DFT results

Sr₂ZnTeO₆ [C2/m, #12], chlorine substituting for oxygen (5-fold site), substituted fraction x = 1/24; r2SCAN+D3(BJ)-ATM; substitution energy 3.4 eV